| Compound | Space group | Functional | Remark | ΔH_f [eV atom⁻¹] |
|---|---|---|---|---|
| Ni2Cu13 | P-1 | PET-OMat-S (machine-learned potential) | - | 0.0 |
| Cr-Ru-Pd compound Cr6RuPd | Pm-3, #200 | DFT-r2SCAN | doubtful: it includes the strain energy of another functional's geometry | 0.4 |
| β-AlAgO2 | - | MACE-MPA-0 (machine-learned potential) | - | -2.0 |
| Ag-Ga-Al compound Ag2GaAl6 | C2/m, #12 | DFT-r2SCAN | - | 0.1 |
| Ag3Ca3PSb2 | P-62m, #189 | DFT-PBEsol | - | -0.7 |
| Hf-Ag-Au compound Hf2Ag5Au3 | Amm2, #38 | SOGGA | - | -0.1 |
| Y-Pd-Sn compound Y3Pd2Sn3 | P-62m, #189 | optB88-vdW | doubtful: it includes the strain energy of another functional's geometry | -0.8 |
| TaW5As6 | Amm2 | rVV10 | doubtful: it includes the strain energy of another functional's geometry | 0.3 |
| gold aluminum sulfide (AuAlS2) | P42/m, #84 | DFT-HSE06 | - | -0.8 |
| strontium lithium copper oxide (SrLiCuO2) | P-4m2, #115 | PBEsol+D3(BJ) | doubtful: it includes the strain energy of another functional's geometry | -1.8 |
| HgAg2GeSe3Te | Cm, #8 | MS0 | doubtful: it includes the strain energy of another functional's geometry | -0.2 |
| ytterbium aluminum germanide (YbAl2Ge2) | P-3m1, #164 | DFT-PBEsol | - | -0.4 |
| Au-Al compound Au8Al | I4/mmm, #139 | DFT-HSE06 | - | -0.1 |
| Ti-Ni-Cu compound TiNi4Cu3 | I4/mmm, #139 | MS1 | doubtful: it includes the strain energy of another functional's geometry | -0.1 |
| Rh-Ni compound Rh3Ni | Pm-3m, #221 | PET-OMat-S (machine-learned potential) | - | 0.1 |
| Y-Ni-Pt-Ag compound Y3NiPtAg3 | P-62c, #190 | DFT-r2SCAN | - | -0.6 |